First-principles data

SrLa4Cr5O15 in No. 12 by HSE06 hybrid DFT -> largest sphere-integrated Cr moment magnitude 2.33 μB
SrAg2RuF8 in No. 10 by r2SCAN meta-GGA -> Vzz at the Ag nucleus 8.83 ×10²¹ V/m², ηQ(Ag) 0.03, Vzz at the Sr nucleus -7.14 ×10²¹ V/m², ηQ(Sr) 0.74, Sr quadrupolar coupling constant CQ (absolute value) 52.6 MHz, highest pure quadrupole resonance frequency of strontium 8.38 MHz
Rb2Co3S4 in Ibam by r2SCAN meta-GGA -> Vzz at the Rb nucleus -2.32 ×10²¹ V/m², ηQ(Rb) 0.52, Rb quadrupolar coupling constant CQ (absolute value) 7.48 MHz, highest pure quadrupole resonance frequency of rubidium 3.90 MHz, Vzz at the S nucleus -3.18 ×10²¹ V/m², ηQ(S) 0.28
LaNi6Ge4 in No. 187 by r2SCAN meta-GGA -> Bader partial charge averaged over La sites 1.47 e, Bader partial charge averaged over Ni sites -0.15 e, Bader partial charge averaged over Ge sites -0.15 e